* ScGa2AlN4 [Pm]: PBEsol (remark: doubtful) direction-averaged hole mass m_h (harmonic mean) 0.631 m₀
* Ag3Fr4NaS4 [C2/m], at p = 4 GPa: PBEsol direction-averaged hole mass m_h (harmonic mean) 0.936 m₀
* Al2TaNbO8 [Cm], -3% biaxial strain in the (100) plane, other dimensions held: revTPSS direction-averaged hole mass m_h (harmonic mean) 2.709 m₀
* C5H4N2O3Te2 [P-1]: r²SCAN+D3(BJ) direction-averaged hole mass m_h (harmonic mean) 2.238 m₀
* C18H12N4 [P-1], at p = 0.5 GPa: MVS (remark: doubtful) direction-averaged hole mass m_h (harmonic mean) 0.831 m₀
* BiK2S4Y [P2/m]: PBEsol (remark: doubtful) direction-averaged hole mass m_h (harmonic mean) 0.865 m₀
* Ba3MgS9Ta2 [P-3m1]: PBEsol (remark: doubtful: the gap is so narrow that the bands may be inverted) direction-averaged hole mass m_h (harmonic mean) 0.538 m₀
* CsLaS2 [R-3m], biaxially strained by +1.6% in the (11-20) plane: LDA direction-averaged hole mass m_h (harmonic mean) 0.802 m₀
* C20H16 [P-1], at p = 3 GPa: rVV10 (remark: doubtful: two programs disagree under rVV10) direction-averaged hole mass m_h (harmonic mean) 2.644 m₀
* C4H20Cl6Ir2O6 [P-1], -1.6% biaxial strain in the (001) plane: rVV10 (remark: doubtful) direction-averaged hole mass m_h (harmonic mean) 9.269 m₀
* CdF6MgRb2 [Fm-3m]: PBEsol (remark: doubtful: two programs disagree under PBEsol) direction-averaged hole mass m_h (harmonic mean) 6.741 m₀
* Au2CdGeS4 [Pmn21]: LAK (remark: doubtful) direction-averaged hole mass m_h (harmonic mean) 0.778 m₀
* BaCa3Ge4O12 [Pm], biaxially strained by -2.4% in the (100) plane: PBEsol (remark: doubtful) direction-averaged hole mass m_h (harmonic mean) 1.145 m₀, E_strain 14.50 meV/atom
* CaIn2O6Si [Cc], biaxially strained by -1.2% in the (001) plane: r2SCAN (remark: doubtful) direction-averaged hole mass m_h (harmonic mean) 2.399 m₀
* 8H-SiC [P63mc]: TASK direction-averaged hole mass m_h (harmonic mean) 0.576 m₀; vs measured: SiC (phase not stated): hole mass = 1 m_e (mean value)
* LiBa2AgAs2 [P-6m2]: PBEsol direction-averaged hole mass m_h (harmonic mean) 0.091 m₀
* Cs2SiZn [Cmcm], biaxially strained by -3% in the (001) plane: BEEF-vdW direction-averaged hole mass m_h (harmonic mean) 0.577 m₀, E_strain 5.761 meV/atom, average in-plane stress (tensile positive) -0.766 GPa
* BiO6SbSr2 [R-3], at p = 12 GPa: r2SCAN direction-averaged hole mass m_h (harmonic mean) 1.031 m₀
* GeLi2O4Sn [Cm]: r2SCAN (remark: doubtful) direction-averaged hole mass m_h (harmonic mean) 0.856 m₀
* CS8Si3 [C2]: PBEsol+D3(BJ) direction-averaged hole mass m_h (harmonic mean) 1.266 m₀
* MgSe6SiY2 [R-3]: vdW-DF-cx direction-averaged hole mass m_h (harmonic mean) 0.240 m₀
* La6O6PSb [Cm]: r2SCAN (remark: doubtful) direction-averaged hole mass m_h (harmonic mean) 0.397 m₀
* Cd3Zn3Se5Te [P3m1], +1.6% biaxial strain in the (0001) plane: WC direction-averaged hole mass m_h (harmonic mean) 0.243 m₀
* Pb2SSnSrTe3 [Pm], +1% axial strain in the [100] direction: r2SCAN direction-averaged hole mass m_h (harmonic mean) 0.156 m₀, E_strain 0.311 meV/atom, axial stress under uniaxial loading (tensile positive) 0.313 GPa